Simulation summary

## O_N substitutional defect in the TiN(001)/m-HfO$_2$(010)/TiN(001) heterostructure, outermost electrode layer at interface 1, site coordinated by 5 Ti, 9.4×10¹³ cm⁻²
r2SCAN results
remark: one site in one model; not checked against measurements
defect formation energy for electrons exchanged with the electrode Fermi level, with respect to O$_2$ and N$_2$ molecules: -2.13 eV